Computed values

| Formula | Symmetry | Method | Result |
|---|---|---|---|
| Tl₃La₃HfS₈ | R3̄m, No. 166 | r2SCAN+rVV10 | electron mass m* in the basal (ab) plane 0.51 m₀; effective electron mass in the c direction 3.5 m₀ |
| NpHAt₂ | R3m, No. 160 | r2SCAN+rVV10 | largest on-site spin moment (sphere-integrated) 3.45 μ_B |
| La₄YSc₃Se₈ | R3̄m, No. 166 | r2SCAN | bare Drude plasma energy 4.73 eV; minimum Drude plasma frequency over polarization directions 4.60 eV; position of the lowest plasmon resonance 11.34 eV; plasmonic quality factor −ε_1/ε_2 at 633 nm 0.80; percentage of solar radiation absorbed by an opaque slab 41 %; daylight transmission at 10 nm thickness 74 % |
| EuYNi₂Ge₄ | Amm2, No. 38 | r2SCAN | Ni–Ge nearest-neighbor distance 2.28 Å; Y–Ge nearest-neighbor distance 3.11 Å; Eu–Ge nearest-neighbor distance 3.14 Å |